## Mg<sub>2</sub>ScPd (space group No. 63), Ta-for-Sc substitution, substituted fraction x = 1/6
PET-MAD-S 1.6 (machine-learned potential) results
ΔE<sub>sub</sub>: 2.08 eV

## cubic In<sub>2</sub>Ge<sub>2</sub>O<sub>7</sub>, Rh-for-In substitution, substituted fraction x = 1/8
AM05 results
remark: doubtful: it includes the strain energy of another functional's geometry
ΔE<sub>sub</sub>: 4.06 eV

## CdZn3Se2Te2 (space group P3m1), Hg substituting for Cd, 1 in 4
DFT (r2SCAN) results
ΔE<sub>sub</sub>: 0.84 eV

## cubic BaSnO<sub>3</sub>, Ru-for-Sn substitution, substituted fraction x = 1/8
PET-OMat-S+D3(BJ) (machine-learned potential) results
ΔE<sub>sub</sub>: 2.84 eV

## Cu<sub>2</sub>SiSe<sub>4</sub> (space group No. 121), Br-for-Se substitution, substituted fraction x = 1/20
PET-OMat-S (machine-learned potential) results
ΔE<sub>sub</sub>: -0.51 eV

## MAX-phase Mo<sub>2</sub>GaC, Bi-for-Mo substitution, substituted fraction x = 1/16
hybrid DFT (HSE06) results
ΔE<sub>sub</sub>: 4.71 eV

## chalcopyrite AgInS<sub>2</sub> (space group No. 122), Cd-for-In substitution, substituted fraction x = 1/8
vdW-DF3-opt1 results
remark: doubtful: it includes the strain energy of another functional's geometry
ΔE<sub>sub</sub>: 0.89 eV

## SnS<sub>2</sub> (space group No. 12), P-for-S substitution, substituted fraction x = 1/24
DFT (LDA) results
remark: doubtful: it includes the strain energy of another functional's geometry
ΔE<sub>sub</sub>: 1.92 eV

## YSc<sub>2</sub>ZrSb<sub>2</sub> (space group No. 107), Nb-for-Zr substitution, substituted fraction x = 1/5
DFT-PBEsol results
ΔE<sub>sub</sub>: 1.42 eV

## EuPt4In (space group F-43m), K substituting for Eu, 1 in 4
r²SCAN-L results
remark: doubtful: it includes the strain energy of another functional's geometry
ΔE<sub>sub</sub>: 2.59 eV

## InGa<sub>4</sub>P<sub>2</sub>Sb<sub>3</sub> (space group No. 8), Pb-for-Ga substitution (next to 1 P and 3 Sb), substituted fraction x = 1/12
DFT-PBEsol results
ΔE<sub>sub</sub>: 1.45 eV

## Cu<sub>2</sub>HgSiS<sub>2</sub>Se<sub>2</sub> (space group No. 5), B-for-Si substitution, substituted fraction x = 1/4
PET-OMat-S (machine-learned potential) results
ΔE<sub>sub</sub>: 0.89 eV

## HfZr2C3 (space group I4/mmm), O substituting for C (next to 4 Hf and 2 Zr), 1 in 15
SevenNet-0 (machine-learned potential) results
ΔE<sub>sub</sub>: -4.26 eV

## Nb3Ir (space group Pm-3n), Sb substituting for Nb, 1 in 24
DFT (r2SCAN) results
ΔE<sub>sub</sub>: 0.74 eV

## CaIrO3-type MgGeO<sub>3</sub>, Sr-for-Mg substitution, substituted fraction x = 1/6
DFT-PBEsol results
ΔE<sub>sub</sub>: 0.48 eV

## CdHg3SeTe3 (space group R3m), Sb substituting for Se, 1 in 4
DFT (r2SCAN) results
ΔE<sub>sub</sub>: 1.20 eV

## Cd<sub>5</sub>HgSe<sub>6</sub> (space group No. 157), Zn-for-Cd substitution (site 2 of 2), substituted fraction x = 1/15
DFT (r2SCAN) results
remark: doubtful: it includes the strain energy of another functional's geometry
ΔE<sub>sub</sub>: -0.11 eV

## Ca<sub>3</sub>Pd<sub>9</sub>B<sub>2</sub>Sn (space group No. 164), Cd-for-Ca substitution (12-fold site), substituted fraction x = 1/6
mBEEF results
remark: doubtful: it includes the strain energy of another functional's geometry
ΔE<sub>sub</sub>: 1.17 eV

## Pd3Te4 (space group C2/m), I substituting for Te (4-fold site), 1 in 16
hybrid DFT (HSE06) results
remark: doubtful: it includes the strain energy of another functional's geometry
ΔE<sub>sub</sub>: 0.43 eV

## rock-salt ScS, Sn-for-Sc substitution, substituted fraction x = 1/16
DFT (LDA) results
remark: doubtful: it includes the strain energy of another functional's geometry
ΔE<sub>sub</sub>: 4.92 eV

## SnGeSeTe (space group Cm), Sb substituting for Se, 1 in 9
optB88-vdW results
remark: doubtful: it includes the strain energy of another functional's geometry
ΔE<sub>sub</sub>: 1.12 eV

## Sr<sub>2</sub>La<sub>2</sub>O<sub>5</sub> (space group No. 64), Hf-for-La substitution, substituted fraction x = 1/8
DFT-PBEsol results
ΔE<sub>sub</sub>: 1.62 eV

## AgBSe2, Al substituting for B in a sheet, 1 in 8
DFT-PBEsol results
ΔE<sub>sub</sub>: -1.52 eV

## MgCd3Te4 (space group Pmm2), Hg substituting for Cd (site 1 of 2), 1 in 12
SOGGA11 results
remark: doubtful: it includes the strain energy of another functional's geometry
ΔE<sub>sub</sub>: 0.52 eV